Simulation summary

Within GGA-PBE, GeCuPF (P4/mmm, no. 123) (at the lattice parameters of SnCuPF) is found to have a density of states within about 0.2 eV of the Fermi energy of 0.247 states/eV per atom, an average electron speed at the Fermi level of 8.931 10⁵ m/s, a shear modulus (VRH average) of 23.11 GPa, an E_VRH of 55.97 GPa, a single-crystal elastic constant C11 of 43.06 GPa and a single-crystal elastic constant C12 of -2.65 GPa. hcp Y (+0.75% strain applied along the [11-20] axis) was studied in r²SCAN, where its density of states within about 0.2 eV of the Fermi energy equals 1.869 states/eV per atom, its average electron speed at the Fermi level equals 2.796 10⁵ m/s, its energy relative to the unstrained structure equals 0.333 meV/atom and its σ (uniaxial, tension positive) equals 0.478 GPa. Within GGA-PBEsol, Y2AlSi2 (Immm, no. 71) ((001) plane strained biaxially by +0.75%) is found to have a density of states within about 0.2 eV of the Fermi energy of 0.480 states/eV per atom, an energy relative to the unstrained structure of 1.204 meV/atom and a mean biaxial stress (tension positive) of 1.341 GPa. WVSe4 (P-6m2) was studied in GGA-PBEsol, where its density of states within about 0.2 eV of the Fermi energy equals 0.233 states/eV per atom, its near-E_F spin polarization equals -29.40 % and its largest atomic spin magnetic moment equals 1.096 μ_B. Within LDA, TiV2 (Fd-3m, no. 227) (at the lattice parameters of HfV2) is found to have a density of states within about 0.2 eV of the Fermi energy of 2.774 states/eV per atom, a largest atomic spin magnetic moment of 0.002 μ_B and a near-E_F spin polarization of -19.10 %. Ag3Pd3Sn2 (Pmm2, no. 25) was studied in GGA-PBE, where its density of states within about 0.2 eV of the Fermi energy equals 0.412 states/eV per atom. RhHgPb4 (I422, no. 97) (+0.75% strain applied along the [100] axis) was studied in r²SCAN, where its density of states within about 0.2 eV of the Fermi energy equals 0.555 states/eV per atom, its energy relative to the unstrained structure equals 0.166 meV/atom and its σ (uniaxial, tension positive) equals 0.303 GPa. Within GGA-PBE, B1 InN ((001) plane strained biaxially by +1.5%) (remark: doubtful) is found to have a density of states within about 0.2 eV of the Fermi energy of 0.023 states/eV per atom. AlNbBi2Cl2 (P2/m, no. 10) was studied in PBE+D3(BJ), where its density of states within about 0.2 eV of the Fermi energy equals 0.644 states/eV per atom. Within GGA-PBE, AuCuSn2 (P-3m1, no. 164) (remark: doubtful: the k-mesh, or the interpolation on it, may be too coarse) is found to have a density of states within about 0.2 eV of the Fermi energy of 0.339 states/eV per atom and an average electron speed at the Fermi level of 11.05 10⁵ m/s. Mo3FeN4 (P2/m, no. 10) was studied in GGA-PBE, where its density of states within about 0.2 eV of the Fermi energy equals 0.593 states/eV per atom, its near-E_F spin polarization equals 1.60 % and its largest atomic spin magnetic moment equals 2.599 μ_B. HfZrNbN3 (Imm2) (+1% uniaxial strain along [100]) was studied in GGA-PBEsol, where its density of states within about 0.2 eV of the Fermi energy equals 0.316 states/eV per atom, its energy relative to the unstrained structure equals 1.225 meV/atom and its σ (uniaxial, tension positive) equals 3.735 GPa. Mg3CuO4 (Pm-3m) was studied in LDA, where its density of states within about 0.2 eV of the Fermi energy equals 0.164 states/eV per atom, its shear modulus (VRH average) equals 123.7 GPa, its E_VRH equals 302.2 GPa, its single-crystal elastic constant C11 equals 341.3 GPa, its single-crystal elastic constant C12 equals 100.8 GPa and its single-crystal elastic constant C44 equals 126.1 GPa. Co2OS (P-6m2, no. 187) was studied in GGA-PBE (remark: doubtful), where its density of states within about 0.2 eV of the Fermi energy equals 0.631 states/eV per atom. MgSnSe2 (Pmn2_1, no. 31) (at the lattice parameters of MgZnSe2) was studied in GGA-PBEsol, where its density of states within about 0.2 eV of the Fermi energy equals 0.048 states/eV per atom. bcc Ta (at 5 GPa) was studied in r²SCAN, where its density of states within about 0.2 eV of the Fermi energy equals 1.224 states/eV per atom, its average electron speed at the Fermi level equals 6.360 10⁵ m/s, its ħω_p (directional average) equals 9.097 eV and its direction-averaged resistivity scaling figure of merit (ρ_0λ) equals 4.223 10⁻¹⁶ Ω m². Measurements on Ta (Im-3m) at ambient pressure find a plasma energy of 6.2 eV.